First-principles data

V7Sb3O24 (P1) was studied in r2SCAN+U, where its dE_g/dP equals -8.6 meV/GPa, its calculated V(dE_g/dV) equals 0.29 eV, its calculated V(∂Eg^dir/∂V) equals 0.44 eV, its log-log slope of magnetic moment versus volume equals 0.12 and its inverse volume compressibility equals 33.9 GPa. Within r2SCAN+rVV10, monoclinic K2SnCl6 is found to have a dE_g/dP of -102 meV/GPa, a calculated V(dE_g/dV) of 1.67 eV, a calculated V(∂Eg^dir/∂V) of 1.69 eV and an inverse volume compressibility of 16.3 GPa. As measured, K2SnCl6 (Fm-3m) has a bulk modulus of 14.3 GPa. SnI2 (C2/m) was studied in r2SCAN+rVV10, where its dE_g/dP equals -108 meV/GPa, its calculated V(dE_g/dV) equals 1.99 eV, its calculated V(∂Eg^dir/∂V) equals 0.74 eV and its inverse volume compressibility equals 18.5 GPa. Al2CTe (I-42d) was studied in r2SCAN meta-GGA, where its dE_g/dP equals -15.1 meV/GPa, its calculated V(dE_g/dV) equals 1.46 eV, its calculated V(∂Eg^dir/∂V) equals 1.46 eV and its inverse volume compressibility equals 96.1 GPa. Within r2SCAN+rVV10, AgGa(IO3)4 (P-1) is found to have a dE_g/dP of 12.1 meV/GPa, a calculated V(dE_g/dV) of -0.53 eV, a calculated V(∂Eg^dir/∂V) of -0.51 eV and an inverse volume compressibility of 43.4 GPa. Within r2SCAN+U, Ba3CoO5 (I4/mcm) is found to have a dE_g/dP of -26.5 meV/GPa, a calculated V(dE_g/dV) of 2.05 eV, a calculated V(∂Eg^dir/∂V) of 2.05 eV, a log-log slope of magnetic moment versus volume of 0.06 and an inverse volume compressibility of 77.3 GPa. Within r2SCAN+rVV10, C14H8N2O2 (P2_1/c) is found to have a dE_g/dP of -90.2 meV/GPa, a calculated V(dE_g/dV) of 1.12 eV, a calculated V(∂Eg^dir/∂V) of 0.79 eV and an inverse volume compressibility of 12.4 GPa. Within r2SCAN meta-GGA, HgVTeO6 (C2/c) is found to have a dE_g/dP of -14.2 meV/GPa, a calculated V(dE_g/dV) of 0.69 eV, a calculated V(∂Eg^dir/∂V) of 0.75 eV, a log-log slope of magnetic moment versus volume of 0.12 and an inverse volume compressibility of 48.4 GPa.